{"compound": "CdZn5S5Se", "space_group": "R3", "system": "neutral Cu interstitial, 24-atom cell, from the pure elements", "method": "HSE06 hybrid DFT", "remark": "doubtful: it includes the strain energy of another functional's geometry", "ΔE_f [eV]": 2.9}